r²SCAN run on MnFe3Co2Pt4 (Pmm2) finished: density = 13.66 g/cm³, mean distance to the nearest neighbour = 2.596 Å, lattice constant a = 2.713 Å, lattice constant b = 3.741 Å, lattice constant c = 13.42 Å, mean distance from the Pt site to its 12 nearest neighbours = 2.695 Å
LDA run on Ag₂AsScSe₄ (Imma) finished: density of states within about 0.4 eV of the Fermi level = 0.095 states/eV per atom
r²SCAN run on AlSi₂Ti₂ (Immm) finished: elastic Debye temperature = 640.3 K
PBEsol+DMFT run on AuNi₃ (I4/mmm) finished: largest lasting moment of a d shell in the paramagnet = 0.389 μB, largest instantaneous moment of a d shell = 1.026 μB, mass enhancement of the quasiparticles = 2.596
M06-SX run on Cr3Ge (Pm-3n), +1% uniaxial strain along [111] finished: calculated band gap = 0.00 eV; vs lab value: unstrained Cr3Ge (A15, Pm-3n): band gap 0 eV (a metal, no gap)
PBEsol run on Mg3Hg2Se2Te3 (Imm2) finished: bulk modulus = 42 GPa
vdW-DF-cx run on AsMgZr₃ (Pm3̄m) (remark: without LO-TO splitting) finished: highest zone-center phonon frequency = 396 cm-1
GW (G0W0@r2SCAN) run on CdZn2HgSe3Te (Cc) finished: calculated band gap = 1.08 eV
PBEsol+DMFT run on NSc₂Ti₆ (P3̄m1) finished: largest lasting moment of a d shell in the paramagnet = 0.180 μB, largest instantaneous moment of a d shell = 1.646 μB, mass enhancement of the quasiparticles = 1.200
PBEsol run on Zr2N2O (I4/mmm) finished: static dielectric constant = 15.0
SevenNet-0 (machine-learned potential) run on La₄PSnTe₂ (P2/m) finished: bulk modulus = 56 GPa
PBEsol run on GeO₂ (P2₁) (remark: doubtful) finished: hole mass (harmonic mean over directions) = 4.192 m_e
LAK run on As₄CoP₄Rh₃ (P1) finished: calculated smallest direct gap = 0.674 eV
r2SCAN+D3(BJ) run on C₁₈H₁₅IF₃NO (P1) finished: formation energy = -0.29 eV/atom
r²SCAN run on PbBi2O6 (P-31m) finished: hole mass (harmonic mean over directions) = 0.615 m_e
HSE06+D3(BJ) run on Nb₂S₇TeW₂ (P3m1) finished: density of states within about 0.4 eV of the Fermi level = 0.334 states/eV per atom
r2SCAN-L run on MoPd₈ (I4/mmm), biaxially strained by -0.75% in the (001) plane (remark: doubtful: the average over energy may be far from the value at the Fermi level itself, and can even change the other way) finished: density of states within about 0.2 eV of the Fermi level = 0.855 states/eV per atom
EAM (force field) run on MgNi₄Ti (F4̄3m) finished: volume = 13.9 Å³/atom
MACE-MPA-0+D3(BJ) (machine-learned potential) run on C₃H₃BrN₂O₃ (P2₁/m) finished: volume = 13.2 Å³/atom
MACE-MPA-0 (machine-learned potential) run on WPd7 (I4/mmm) finished: formation energy = -0.08 eV/atom
r²SCAN run on MnNi₄Pd₃ (Immm), at the lattice parameters of MnPd₃Cu₄ finished: mean distance to the nearest neighbour = 2.552 Å, mean distance from the Ni site to its 12 nearest neighbours = 2.627 Å
SCAN+rVV10 run on As₂In₇P₅ (I4̄m2) finished: mean electron effective mass = 0.04 m_e
rev-vdW-DF2 run on HgSeSnTe (P6₃mc), at 1.5 GPa finished: volume = 31.6 Å³/atom
GAM run on Cd₄HgSe₂Te₃ (R3m) finished: volume = 35.9 Å³/atom